{"compound": "α-quartz silica", "system": "interstitial Li next to C replacing Si, charge +1, C2 symmetry, local vibrational mode: the highest of 3, in a phonon gap", "method": "DFT (r2SCAN)", "share of the mode's kinetic energy (on the defect's C)": 0.51, "share of the mode's kinetic energy (on an O 1.43 Å from the defect's C, the higher in share of 2 such)": 0.11, "share of the mode's kinetic energy (on an O 1.43 Å from the defect's C, the lower in share of 2 such)": 0.11, "angle of the motion from the c axis (for the defect's C) [degrees]": 90}
{"compound": "GaN (gallium nitride)", "system": "Si replacing Ga next to Li replacing Ga, charge -1, Cs symmetry, local vibrational mode: the highest of 5 found about its light atoms, mainly a stretch of N-Si", "method": "DFT (r2SCAN)", "remark": "further local modes may be missing", "share of the mode's kinetic energy (on an N 1.72 Å from the defect's Si)": 0.71, "share of the mode's kinetic energy (on the defect's Si)": 0.23, "angle of the motion from the c axis (for the defect's Si) [degrees]": 7}
{"compound": "Si (silicon)", "system": "interstitial O next to interstitial H, charge -1, Cs symmetry, local vibrational mode: the 2nd highest of 5, an asymmetric Si-O-Si stretch", "method": "DFT (r2SCAN)", "share of the mode's kinetic energy (on the defect's O)": 0.79, "share of the mode's kinetic energy (on a Si 1.60 Å from the defect's O)": 0.18, "share of the mode's kinetic energy (on a Si 1.63 Å from the defect's H)": 0.03, "angle of the motion from a ⟨111⟩ direction (for the defect's O) [degrees]": 1}
{"compound": "4H-silicon carbide", "system": "interstitial F, 4H polytype, charge -1, C3v symmetry, local vibrational mode: the highest of 2 found about its light atoms, mostly of atoms other than the defect's F", "method": "DFT (r2SCAN)", "remark": "further local modes may be missing; may lie within the host's longitudinal optical band", "share of the mode's kinetic energy (on a C 2.26 Å from the defect's F, the higher in share of 2 such)": 0.26, "share of the mode's kinetic energy (on a C 2.26 Å from the defect's F, the lower in share of 2 such)": 0.24, "share of the mode's kinetic energy (on a C 2.27 Å from the defect's F)": 0.22}
{"compound": "monoclinic hafnium oxide", "system": "Sr replacing Hf next to Si replacing Hf, charge -2, C1 symmetry, local vibrational mode: the 2nd highest of 3", "method": "DFT (r2SCAN)", "share of the mode's kinetic energy (on an O 1.66 Å from the defect's Si)": 0.38, "share of the mode's kinetic energy (on an O 1.67 Å from the defect's Si)": 0.28, "share of the mode's kinetic energy (on the defect's Si)": 0.23}
{"compound": "cuprite (cuprous oxide)", "system": "interstitial H next to an O vacancy, charge +1, D2d but nearly Td symmetry, local vibrational mode: the highest of 2, 2-fold degenerate", "method": "DFT (r2SCAN)", "remark": "the H fills the vacancy", "share of the mode's kinetic energy (on the defect's H)": 0.99}
{"compound": "alpha-alumina", "system": "interstitial H, charge -1, S6 symmetry, local vibrational mode: the 2nd highest of 2, a bend or wag of H across its bonds to Al and Al, 2-fold degenerate", "method": "DFT (r2SCAN)", "share of the mode's kinetic energy (on the defect's H)": 0.94}
{"compound": "c-indium oxide", "system": "Zn replacing In next to C replacing O, charge +3, C1 symmetry, local vibrational mode: the 2nd highest of 3", "method": "DFT (r2SCAN)", "share of the mode's kinetic energy (on the defect's C)": 0.57, "share of the mode's kinetic energy (on an O 1.29 Å from the defect's C)": 0.32, "share of the mode's kinetic energy (on an O 1.28 Å from the defect's C)": 0.11, "angle of the motion from a ⟨100⟩ direction (for the defect's C) [degrees]": 22}
{"compound": "beta-silicon nitride", "system": "Ti replacing Si next to a Si-on-N antisite, charge +3, Cs symmetry, local vibrational mode: the highest of 4, mainly a stretch of N-Si", "method": "DFT (r2SCAN)", "remark": "may lie within the host's longitudinal optical band", "share of the mode's kinetic energy (on an N 1.67 Å from the defect's Si)": 0.65, "share of the mode's kinetic energy (on the defect's Si)": 0.12}
{"compound": "zircon-type hafnium silicate", "system": "Hf vacancy next to P replacing Si, charge -1, C1 symmetry, local vibrational mode: the 2nd highest of 2 found about its light atoms, in a phonon gap", "method": "DFT (r2SCAN)", "remark": "further local modes may be missing; may lie within the host's longitudinal optical band", "share of the mode's kinetic energy (on the defect's O)": 0.37, "share of the mode's kinetic energy (on a Si 1.70 Å from the defect's O)": 0.27, "share of the mode's kinetic energy (on an O 1.49 Å from the defect's O)": 0.20, "angle of the motion from the c axis (for the defect's O) [degrees]": 23}
{"compound": "InGaZnO4", "space_group": "P2/m", "system": "N on O's site, Ga and Zn ordered in rows, charge +4, C1 symmetry, local vibrational mode: the 2nd highest of 3 found about its light atoms, an asymmetric O-N-O stretch", "method": "DFT (r2SCAN)", "remark": "further local modes may be missing", "share of the mode's kinetic energy (on the defect's N)": 0.62, "share of the mode's kinetic energy (on an O 1.38 Å from the defect's N)": 0.20, "share of the mode's kinetic energy (on an O 1.35 Å from the defect's N)": 0.14}
{"compound": "zincblende SiGe", "system": "interstitial H, an ordered alloy, charge +1, C3v symmetry, local vibrational mode: the 2nd highest of 3, mostly of atoms other than the defect's H, in a phonon gap", "method": "DFT (r2SCAN)", "share of the mode's kinetic energy (on a Si 1.56 Å from the defect's H)": 0.66, "share of the mode's kinetic energy (on a Ge 1.67 Å from the defect's H)": 0.09, "share of the mode's kinetic energy (on the defect's H)": 0.04, "share of the mode's kinetic energy (on a nearby Si)": 0.02}